Simulation summary

According to hybrid DFT (HSE06), PtSn2Se6 (space group P-3m1) has a theoretical min. direct gap of 1.652 eV.

At the rVV10 level, C2I4O2Pt2 (space group C2/c) (+1.6% biaxial strain in the (010) plane, other dimensions held) shows a theoretical electronic band gap of 1.39 eV.

According to DFT (r2SCAN), Mn3Co4Al (space group Cmmm) (+1.5% biaxial strain in the (001) plane) has a net magnetic moment μ of 1.52 Bohr magnetons per atom.

At the DD-RSH-CAM level, Zn5MgSe2Te4 (space group P3m1) ((0001) in-plane biaxial strain of +2.4%, no out-of-plane cell relaxation) shows a theoretical electronic band gap of 1.85 eV.

According to BEEF-vdW, Ni3Ru2Co2 (space group R3m) has a net magnetic moment μ of 0.65 Bohr magnetons per atom.

According to rVV10+U, SnPb2SiP4 (space group I-4) (remark: doubtful: the gap is so narrow that the bands may be inverted) has a harmonic average of the effective mass of holes over crystal directions of 0.520 m₀.

At the DFT-PBEsol level, CsIO3 (space group R3m) shows a min. optical phonon freq. at Γ (imag. as negative) of 81.88 cm⁻¹.

At the r²SCAN+D3(BJ) level, C11H20P2O3 (space group P1) (remark: doubtful: the cell isn't fully relaxed) shows an E_f of -0.28 eV/atom.

At the hybrid DFT (HSE06) level, ZnMn8Nb3 (space group P3m1) shows an atomic volume of 12.4 Å^3/atom.

At the DFT (r2SCAN) level, nickel germanide (space group F-43m) shows an electronic density of states near the Fermi level (within about 0.2 eV) of 0.511 states/eV per atom, an average vF of 8.126 10⁵ m/s and a ΔE (vs. P213 phase) of 437.2 meV atom⁻¹.

According to hybrid DFT (HSE06), α-Ga2O3 (space group R-3c) (+1.2% biaxial strain in the (10-10) plane) has a theoretical electronic band gap of 4.41 eV. In the lab, unstrained Ga2O3 (α, corundum, R-3c) shows a band gap of 5.1 eV.

According to DFT (LDA), SnBa6O8 (space group Fm-3m) has an atomic volume of 20.0 Å^3/atom.